Simulation summary

Ta₂TiB₆ in P6/mmm
functional: SevenNet-0 (machine-learned potential)
elastic stiffness c44: 82.01 GPa
Voigt-Reuss-Hill Poisson ratio ν_VRH: 0.357
aggregate compressional wave velocity V_P: 6.741 km/s
S-wave velocity of the polycrystalline material: 3.180 km/s
elastic-constant Debye temperature T_D: 511.0 K